Simulation summary

gaseous cyclo[CH2CH2CH2CH2CH2CH2CH2CH2], 10 Pa in a N2 background of 100 Pa | unimolecular rate theory on ωB97M(2)//PBE0-D3(BJ) (remark: the same calculation in ωB97M-V missed its lab check on main-group rates; faster routes may be missing) | log10 of an upper bound on the total one-step unimolecular decomposition rate in s⁻¹ (100 °C): -37.9 | log10 of an upper bound on the total one-step unimolecular decomposition rate in s⁻¹ (200 °C): -26.1 | log10 of an upper bound on the total one-step unimolecular decomposition rate in s⁻¹ (300 °C): -18.5 | log10 of an upper bound on the total one-step unimolecular decomposition rate in s⁻¹ (400 °C): -13.1 | temperature at which an upper bound on the total one-step unimolecular decomposition rate reaches 0.01 s⁻¹: 775 °C
gaseous WOBr4, 10 Pa in a N2 background of 100 Pa | unimolecular rate theory on r2SCAN-D4//PBE0-D3(BJ) (remark: the same calculation in ωB97M-V missed its lab check on main-group rates) | log10 of an upper bound on the total one-step unimolecular decomposition rate in s⁻¹ (100 °C): -13.8 | log10 of an upper bound on the total one-step unimolecular decomposition rate in s⁻¹ (200 °C): -7.6 | log10 of an upper bound on the total one-step unimolecular decomposition rate in s⁻¹ (300 °C): -3.9 | log10 of an upper bound on the total one-step unimolecular decomposition rate in s⁻¹ (400 °C): -1.4 | temperature at which an upper bound on the total one-step unimolecular decomposition rate reaches 0.01 s⁻¹: 370 °C
gaseous CH3CHO, 10 Pa in a N2 background of 100 Pa | unimolecular rate theory on CCSD(T)//PBE0-D3(BJ) (remark: the same calculation in ωB97M-V missed its lab check on main-group rates; faster routes may be missing) | log10 of an upper bound on the total one-step unimolecular decomposition rate in s⁻¹ (100 °C): -32.0 | log10 of an upper bound on the total one-step unimolecular decomposition rate in s⁻¹ (200 °C): -22.0 | log10 of an upper bound on the total one-step unimolecular decomposition rate in s⁻¹ (300 °C): -15.6 | log10 of an upper bound on the total one-step unimolecular decomposition rate in s⁻¹ (400 °C): -11.1 | temperature at which an upper bound on the total one-step unimolecular decomposition rate reaches 0.01 s⁻¹: 795 °C
gaseous HfCl4, 10 Pa in 100 Pa of N2 | unimolecular rate theory on ωB97M-V//PBE0-D3(BJ) (remark: this method missed its lab check on main-group rates) | log10 of an upper bound on the total one-step unimolecular decomposition rate in s⁻¹ (100 °C): -53.1 | log10 of an upper bound on the total one-step unimolecular decomposition rate in s⁻¹ (200 °C): -38.3 | log10 of an upper bound on the total one-step unimolecular decomposition rate in s⁻¹ (300 °C): -28.7 | log10 of an upper bound on the total one-step unimolecular decomposition rate in s⁻¹ (400 °C): -22.1
gaseous BH2OC(CF3)(CHC(CF3)(O)), 10 Pa in a N2 background of 100 Pa | unimolecular rate theory on CCSD(T)//PBE0-D3(BJ) (remark: the same calculation in ωB97M-V missed its lab check on main-group rates; faster routes may be missing) | log10 of an upper bound on the total one-step unimolecular decomposition rate in s⁻¹ (100 °C): -9.7 | log10 of an upper bound on the total one-step unimolecular decomposition rate in s⁻¹ (200 °C): -4.3 | log10 of an upper bound on the total one-step unimolecular decomposition rate in s⁻¹ (300 °C): -0.7 | log10 of an upper bound on the total one-step unimolecular decomposition rate in s⁻¹ (400 °C): 1.8 | temperature at which an upper bound on the total one-step unimolecular decomposition rate reaches 0.01 s⁻¹: 260 °C
gaseous CH3NHCN, 10 Pa in 100 Pa of N2 | unimolecular rate theory on PBE0-D3(BJ) (remark: the same calculation in ωB97M-V missed its lab check on main-group rates; faster routes may be missing) | log10 of an upper bound on the total one-step unimolecular decomposition rate in s⁻¹ (100 °C): -25.4 | log10 of an upper bound on the total one-step unimolecular decomposition rate in s⁻¹ (200 °C): -16.6 | log10 of an upper bound on the total one-step unimolecular decomposition rate in s⁻¹ (300 °C): -11.0 | log10 of an upper bound on the total one-step unimolecular decomposition rate in s⁻¹ (400 °C): -7.1 | temperature at which an upper bound on the total one-step unimolecular decomposition rate reaches 0.01 s⁻¹: 620 °C
gaseous CHCCHCHCHO, 10 Pa in 100 Pa of N2 | unimolecular rate theory on r2SCAN-D4//PBE0-D3(BJ) (remark: the same calculation in ωB97M-V missed its lab check on main-group rates; faster routes may be missing) | log10 of an upper bound on the total one-step unimolecular decomposition rate in s⁻¹ (100 °C): -27.4 | log10 of an upper bound on the total one-step unimolecular decomposition rate in s⁻¹ (200 °C): -18.0 | log10 of an upper bound on the total one-step unimolecular decomposition rate in s⁻¹ (300 °C): -11.8 | log10 of an upper bound on the total one-step unimolecular decomposition rate in s⁻¹ (400 °C): -7.5 | temperature at which an upper bound on the total one-step unimolecular decomposition rate reaches 0.01 s⁻¹: 590 °C
gaseous cyclo[C(CH2CH3)CH2CH2CH2CH], 10 Pa in a N2 background of 100 Pa | unimolecular rate theory on ωB97M-V//PBE0-D3(BJ) (remark: this method missed its lab check on main-group rates; faster routes may be missing) | log10 of an upper bound on the total one-step unimolecular decomposition rate in s⁻¹ (100 °C): -22.4 | log10 of an upper bound on the total one-step unimolecular decomposition rate in s⁻¹ (200 °C): -14.9 | log10 of an upper bound on the total one-step unimolecular decomposition rate in s⁻¹ (300 °C): -9.6 | log10 of an upper bound on the total one-step unimolecular decomposition rate in s⁻¹ (400 °C): -5.5 | temperature at which an upper bound on the total one-step unimolecular decomposition rate reaches 0.01 s⁻¹: 510 °C
gaseous CH4, 10 Pa in a N2 background of 100 Pa | unimolecular rate theory on CCSD(T)//PBE0-D3(BJ) (remark: the same calculation in ωB97M-V missed its lab check on main-group rates) | log10 of an upper bound on the total one-step unimolecular decomposition rate in s⁻¹ (100 °C): -47.7 | log10 of an upper bound on the total one-step unimolecular decomposition rate in s⁻¹ (200 °C): -34.9 | log10 of an upper bound on the total one-step unimolecular decomposition rate in s⁻¹ (300 °C): -26.6 | log10 of an upper bound on the total one-step unimolecular decomposition rate in s⁻¹ (400 °C): -20.8
gaseous CH3CHCHC(CH3)O, 10 Pa in a N2 background of 100 Pa | unimolecular rate theory on CCSD(T)//PBE0-D3(BJ) (remark: the same calculation in ωB97M-V missed its lab check on main-group rates; faster routes may be missing) | log10 of an upper bound on the total one-step unimolecular decomposition rate in s⁻¹ (100 °C): -30.8 | log10 of an upper bound on the total one-step unimolecular decomposition rate in s⁻¹ (200 °C): -20.3 | log10 of an upper bound on the total one-step unimolecular decomposition rate in s⁻¹ (300 °C): -13.4 | log10 of an upper bound on the total one-step unimolecular decomposition rate in s⁻¹ (400 °C): -8.5 | temperature at which an upper bound on the total one-step unimolecular decomposition rate reaches 0.01 s⁻¹: 605 °C
gaseous AlH2(EtCp), 10 Pa in a N2 background of 100 Pa | unimolecular rate theory on CCSD(T)//PBE0-D3(BJ) (remark: the same calculation in ωB97M-V missed its lab check on main-group rates) | log10 of an upper bound on the total one-step unimolecular decomposition rate in s⁻¹ (100 °C): -14.9 | log10 of an upper bound on the total one-step unimolecular decomposition rate in s⁻¹ (200 °C): -8.9 | log10 of an upper bound on the total one-step unimolecular decomposition rate in s⁻¹ (300 °C): -5.0 | log10 of an upper bound on the total one-step unimolecular decomposition rate in s⁻¹ (400 °C): -2.3 | temperature at which an upper bound on the total one-step unimolecular decomposition rate reaches 0.01 s⁻¹: 410 °C
gaseous H2, 10 Pa in a N2 background of 100 Pa | unimolecular rate theory on CCSD(T)//PBE0-D3(BJ) (remark: the same calculation in ωB97M-V missed its lab check on main-group rates) | log10 of an upper bound on the total one-step unimolecular decomposition rate in s⁻¹ (100 °C): -52.9 | log10 of an upper bound on the total one-step unimolecular decomposition rate in s⁻¹ (200 °C): -40.2 | log10 of an upper bound on the total one-step unimolecular decomposition rate in s⁻¹ (300 °C): -31.9 | log10 of an upper bound on the total one-step unimolecular decomposition rate in s⁻¹ (400 °C): -26.1
gaseous Ni(tmeda)Cl2, 10 Pa in 100 Pa of N2, tmeda: tetramethylethylenediamine | unimolecular rate theory on CCSD(T)//PBE0-D3(BJ) (remark: the same calculation in ωB97M-V missed its lab check on main-group rates; the program warned about an electronic state) | log10 of an upper bound on the total one-step unimolecular decomposition rate in s⁻¹ (100 °C): -17.1 | log10 of an upper bound on the total one-step unimolecular decomposition rate in s⁻¹ (200 °C): -10.6 | log10 of an upper bound on the total one-step unimolecular decomposition rate in s⁻¹ (300 °C): -5.9 | log10 of an upper bound on the total one-step unimolecular decomposition rate in s⁻¹ (400 °C): -2.3 | temperature at which an upper bound on the total one-step unimolecular decomposition rate reaches 0.01 s⁻¹: 410 °C
gaseous Hacac, 10 Pa in 100 Pa of N2, Hacac: acetylacetone (enol) | unimolecular rate theory on PBE0-D3(BJ) (remark: the same calculation in ωB97M-V missed its lab check on main-group rates; faster routes may be missing) | log10 of an upper bound on the total one-step unimolecular decomposition rate in s⁻¹ (100 °C): -33.4 | log10 of an upper bound on the total one-step unimolecular decomposition rate in s⁻¹ (200 °C): -22.4 | log10 of an upper bound on the total one-step unimolecular decomposition rate in s⁻¹ (300 °C): -15.3 | log10 of an upper bound on the total one-step unimolecular decomposition rate in s⁻¹ (400 °C): -10.2 | temperature at which an upper bound on the total one-step unimolecular decomposition rate reaches 0.01 s⁻¹: 670 °C
gaseous Ru(dmpd)2, 10 Pa in 100 Pa of N2, dmpd: 2,4-dimethylpentadienyl | unimolecular rate theory on ωB97M(2)//PBE0-D3(BJ) (remark: the same calculation in ωB97M-V missed its lab check on main-group rates) | log10 of an upper bound on the total one-step unimolecular decomposition rate in s⁻¹ (100 °C): -37.6 | log10 of an upper bound on the total one-step unimolecular decomposition rate in s⁻¹ (200 °C): -26.0 | log10 of an upper bound on the total one-step unimolecular decomposition rate in s⁻¹ (300 °C): -18.2 | log10 of an upper bound on the total one-step unimolecular decomposition rate in s⁻¹ (400 °C): -12.5 | temperature at which an upper bound on the total one-step unimolecular decomposition rate reaches 0.01 s⁻¹: 705 °C
gaseous IrH(CO)4, 10 Pa in a N2 background of 100 Pa | unimolecular rate theory on PBE0-D3(BJ) (remark: the same calculation in ωB97M-V missed its lab check on main-group rates) | log10 of an upper bound on the total one-step unimolecular decomposition rate in s⁻¹ (100 °C): 0.5 | log10 of an upper bound on the total one-step unimolecular decomposition rate in s⁻¹ (200 °C): 3.1 | log10 of an upper bound on the total one-step unimolecular decomposition rate in s⁻¹ (300 °C): 4.6 | log10 of an upper bound on the total one-step unimolecular decomposition rate in s⁻¹ (400 °C): 5.4 | temperature at which an upper bound on the total one-step unimolecular decomposition rate reaches 0.01 s⁻¹: 45 °C
gaseous EtCpH, 10 Pa in 100 Pa of N2, EtCpH: 1-ethylcyclopentadiene | unimolecular rate theory on ωB97M(2)//PBE0-D3(BJ) (remark: the same calculation in ωB97M-V missed its lab check on main-group rates; faster routes may be missing) | log10 of an upper bound on the total one-step unimolecular decomposition rate in s⁻¹ (100 °C): -23.1 | log10 of an upper bound on the total one-step unimolecular decomposition rate in s⁻¹ (200 °C): -14.2 | log10 of an upper bound on the total one-step unimolecular decomposition rate in s⁻¹ (300 °C): -8.4 | log10 of an upper bound on the total one-step unimolecular decomposition rate in s⁻¹ (400 °C): -4.3 | temperature at which an upper bound on the total one-step unimolecular decomposition rate reaches 0.01 s⁻¹: 475 °C
gaseous SiFI3, 10 Pa in a N2 background of 100 Pa | unimolecular rate theory on CCSD(T)//PBE0-D3(BJ) (remark: the same calculation in ωB97M-V missed its lab check on main-group rates) | log10 of an upper bound on the total one-step unimolecular decomposition rate in s⁻¹ (100 °C): -24.0 | log10 of an upper bound on the total one-step unimolecular decomposition rate in s⁻¹ (200 °C): -16.0 | log10 of an upper bound on the total one-step unimolecular decomposition rate in s⁻¹ (300 °C): -10.9 | log10 of an upper bound on the total one-step unimolecular decomposition rate in s⁻¹ (400 °C): -7.4 | temperature at which an upper bound on the total one-step unimolecular decomposition rate reaches 0.01 s⁻¹: 665 °C
gaseous CH3C(O)CHCO, 10 Pa in 100 Pa of N2 | unimolecular rate theory on PBE0-D3(BJ) (remark: the same calculation in ωB97M-V missed its lab check on main-group rates; faster routes may be missing; the fastest channel needs a change of spin, so may be far slower) | log10 of an upper bound on the total one-step unimolecular decomposition rate in s⁻¹ (100 °C): -29.0 | log10 of an upper bound on the total one-step unimolecular decomposition rate in s⁻¹ (200 °C): -18.9 | log10 of an upper bound on the total one-step unimolecular decomposition rate in s⁻¹ (300 °C): -12.3 | log10 of an upper bound on the total one-step unimolecular decomposition rate in s⁻¹ (400 °C): -7.6 | temperature at which an upper bound on the total one-step unimolecular decomposition rate reaches 0.01 s⁻¹: 590 °C
gaseous NbI3, 10 Pa in a N2 background of 100 Pa | unimolecular rate theory on r2SCAN-D4//PBE0-D3(BJ) (remark: the same calculation in ωB97M-V missed its lab check on main-group rates) | log10 of an upper bound on the total one-step unimolecular decomposition rate in s⁻¹ (100 °C): -26.2 | log10 of an upper bound on the total one-step unimolecular decomposition rate in s⁻¹ (200 °C): -18.1 | log10 of an upper bound on the total one-step unimolecular decomposition rate in s⁻¹ (300 °C): -12.9 | log10 of an upper bound on the total one-step unimolecular decomposition rate in s⁻¹ (400 °C): -9.4 | temperature at which an upper bound on the total one-step unimolecular decomposition rate reaches 0.01 s⁻¹: 800 °C
gaseous MoF6, 10 Pa in a N2 background of 100 Pa | unimolecular rate theory on r2SCAN-D4//PBE0-D3(BJ) (remark: the same calculation in ωB97M-V missed its lab check on main-group rates) | log10 of an upper bound on the total one-step unimolecular decomposition rate in s⁻¹ (100 °C): -38.0 | log10 of an upper bound on the total one-step unimolecular decomposition rate in s⁻¹ (200 °C): -26.0 | log10 of an upper bound on the total one-step unimolecular decomposition rate in s⁻¹ (300 °C): -18.2 | log10 of an upper bound on the total one-step unimolecular decomposition rate in s⁻¹ (400 °C): -12.8 | temperature at which an upper bound on the total one-step unimolecular decomposition rate reaches 0.01 s⁻¹: 790 °C
gaseous RuCl3, 10 Pa in a N2 background of 100 Pa | unimolecular rate theory on ωB97M(2)//PBE0-D3(BJ) (remark: the same calculation in ωB97M-V missed its lab check on main-group rates; spin-orbit coupling is treated only roughly) | log10 of an upper bound on the total one-step unimolecular decomposition rate in s⁻¹ (100 °C): -19.9 | log10 of an upper bound on the total one-step unimolecular decomposition rate in s⁻¹ (200 °C): -13.2 | log10 of an upper bound on the total one-step unimolecular decomposition rate in s⁻¹ (300 °C): -9.0 | log10 of an upper bound on the total one-step unimolecular decomposition rate in s⁻¹ (400 °C): -6.0 | temperature at which an upper bound on the total one-step unimolecular decomposition rate reaches 0.01 s⁻¹: 620 °C
gaseous Ru(cymene)(chd), 10 Pa in 100 Pa of N2, chd: 1,3-cyclohexadiene, cymene: p-cymene | unimolecular rate theory on ωB97M(2)//PBE0-D3(BJ) (remark: the same calculation in ωB97M-V missed its lab check on main-group rates; faster routes may be missing) | log10 of an upper bound on the total one-step unimolecular decomposition rate in s⁻¹ (100 °C): -27.7 | log10 of an upper bound on the total one-step unimolecular decomposition rate in s⁻¹ (200 °C): -17.7 | log10 of an upper bound on the total one-step unimolecular decomposition rate in s⁻¹ (300 °C): -11.2 | log10 of an upper bound on the total one-step unimolecular decomposition rate in s⁻¹ (400 °C): -6.6 | temperature at which an upper bound on the total one-step unimolecular decomposition rate reaches 0.01 s⁻¹: 545 °C
gaseous Mo(CH2CHCHCH2)3, 10 Pa in 100 Pa of N2 | unimolecular rate theory on ωB97M-V//PBE0-D3(BJ) (remark: this method missed its lab check on main-group rates; the fastest channel needs a change of spin, so may be far slower; unsure, as CCSD(T) disagrees; a ground state's spin is unsure) | log10 of an upper bound on the total one-step unimolecular decomposition rate in s⁻¹ (100 °C): 0.1 | log10 of an upper bound on the total one-step unimolecular decomposition rate in s⁻¹ (200 °C): 4.3 | log10 of an upper bound on the total one-step unimolecular decomposition rate in s⁻¹ (300 °C): 6.0 | log10 of an upper bound on the total one-step unimolecular decomposition rate in s⁻¹ (400 °C): 6.5 | temperature at which an upper bound on the total one-step unimolecular decomposition rate reaches 0.01 s⁻¹: 65 °C
gaseous CH3C(O)CHO, 10 Pa in 100 Pa of N2 | unimolecular rate theory on ωB97M(2)//PBE0-D3(BJ) (remark: the same calculation in ωB97M-V missed its lab check on main-group rates; faster routes may be missing) | log10 of an upper bound on the total one-step unimolecular decomposition rate in s⁻¹ (100 °C): -23.1 | log10 of an upper bound on the total one-step unimolecular decomposition rate in s⁻¹ (200 °C): -14.6 | log10 of an upper bound on the total one-step unimolecular decomposition rate in s⁻¹ (300 °C): -9.2 | log10 of an upper bound on the total one-step unimolecular decomposition rate in s⁻¹ (400 °C): -5.5 | temperature at which an upper bound on the total one-step unimolecular decomposition rate reaches 0.01 s⁻¹: 540 °C
gaseous CH3C(CH2)CH3, 10 Pa in a N2 background of 100 Pa | unimolecular rate theory on CCSD(T)//PBE0-D3(BJ) (remark: the same calculation in ωB97M-V missed its lab check on main-group rates; faster routes may be missing) | log10 of an upper bound on the total one-step unimolecular decomposition rate in s⁻¹ (100 °C): -34.3 | log10 of an upper bound on the total one-step unimolecular decomposition rate in s⁻¹ (200 °C): -23.3 | log10 of an upper bound on the total one-step unimolecular decomposition rate in s⁻¹ (300 °C): -16.2 | log10 of an upper bound on the total one-step unimolecular decomposition rate in s⁻¹ (400 °C): -11.1 | temperature at which an upper bound on the total one-step unimolecular decomposition rate reaches 0.01 s⁻¹: 705 °C
gaseous TiCpCl3, 10 Pa in a N2 background of 100 Pa | unimolecular rate theory on CCSD(T)//PBE0-D3(BJ) (remark: the same calculation in ωB97M-V missed its lab check on main-group rates) | log10 of an upper bound on the total one-step unimolecular decomposition rate in s⁻¹ (100 °C): -26.4 | log10 of an upper bound on the total one-step unimolecular decomposition rate in s⁻¹ (200 °C): -16.8 | log10 of an upper bound on the total one-step unimolecular decomposition rate in s⁻¹ (300 °C): -10.5 | log10 of an upper bound on the total one-step unimolecular decomposition rate in s⁻¹ (400 °C): -6.1 | temperature at which an upper bound on the total one-step unimolecular decomposition rate reaches 0.01 s⁻¹: 530 °C
gaseous Mo(PhMe)2, 10 Pa in a N2 background of 100 Pa | unimolecular rate theory on PBE0-D3(BJ) (remark: the same calculation in ωB97M-V missed its lab check on main-group rates) | log10 of an upper bound on the total one-step unimolecular decomposition rate in s⁻¹ (100 °C): -28.1 | log10 of an upper bound on the total one-step unimolecular decomposition rate in s⁻¹ (200 °C): -17.8 | log10 of an upper bound on the total one-step unimolecular decomposition rate in s⁻¹ (300 °C): -11.1 | log10 of an upper bound on the total one-step unimolecular decomposition rate in s⁻¹ (400 °C): -6.5 | temperature at which an upper bound on the total one-step unimolecular decomposition rate reaches 0.01 s⁻¹: 535 °C
gaseous CH2CHNH2, 10 Pa in a N2 background of 100 Pa | unimolecular rate theory on CCSD(T)//PBE0-D3(BJ) (remark: the same calculation in ωB97M-V missed its lab check on main-group rates; faster routes may be missing) | log10 of an upper bound on the total one-step unimolecular decomposition rate in s⁻¹ (100 °C): -35.3 | log10 of an upper bound on the total one-step unimolecular decomposition rate in s⁻¹ (200 °C): -24.4 | log10 of an upper bound on the total one-step unimolecular decomposition rate in s⁻¹ (300 °C): -17.3 | log10 of an upper bound on the total one-step unimolecular decomposition rate in s⁻¹ (400 °C): -12.3 | temperature at which an upper bound on the total one-step unimolecular decomposition rate reaches 0.01 s⁻¹: 800 °C
gaseous cyclo[C(CH(CH3)2)CH2CH2C(CH3)CHCH], 10 Pa in a N2 background of 100 Pa | unimolecular rate theory on ωB97M-V//PBE0-D3(BJ) (remark: this method missed its lab check on main-group rates; faster routes may be missing) | log10 of an upper bound on the total one-step unimolecular decomposition rate in s⁻¹ (100 °C): -20.4 | log10 of an upper bound on the total one-step unimolecular decomposition rate in s⁻¹ (200 °C): -12.0 | log10 of an upper bound on the total one-step unimolecular decomposition rate in s⁻¹ (300 °C): -6.5 | log10 of an upper bound on the total one-step unimolecular decomposition rate in s⁻¹ (400 °C): -2.6 | temperature at which an upper bound on the total one-step unimolecular decomposition rate reaches 0.01 s⁻¹: 420 °C
gaseous cyclo[C(CH3)(SiCl3)CHCHCHCH], 10 Pa in 100 Pa of N2 | unimolecular rate theory on PBE0-D3(BJ) (remark: the same calculation in ωB97M-V missed its lab check on main-group rates; faster routes may be missing) | log10 of an upper bound on the total one-step unimolecular decomposition rate in s⁻¹ (100 °C): -18.7 | log10 of an upper bound on the total one-step unimolecular decomposition rate in s⁻¹ (200 °C): -10.4 | log10 of an upper bound on the total one-step unimolecular decomposition rate in s⁻¹ (300 °C): -5.0 | log10 of an upper bound on the total one-step unimolecular decomposition rate in s⁻¹ (400 °C): -1.3 | temperature at which an upper bound on the total one-step unimolecular decomposition rate reaches 0.01 s⁻¹: 380 °C
gaseous RuCp2, 10 Pa in a N2 background of 100 Pa | unimolecular rate theory on ωB97M(2)//PBE0-D3(BJ) (remark: the same calculation in ωB97M-V missed its lab check on main-group rates) | log10 of an upper bound on the total one-step unimolecular decomposition rate in s⁻¹ (100 °C): -49.4 | log10 of an upper bound on the total one-step unimolecular decomposition rate in s⁻¹ (200 °C): -35.1 | log10 of an upper bound on the total one-step unimolecular decomposition rate in s⁻¹ (300 °C): -25.8 | log10 of an upper bound on the total one-step unimolecular decomposition rate in s⁻¹ (400 °C): -19.2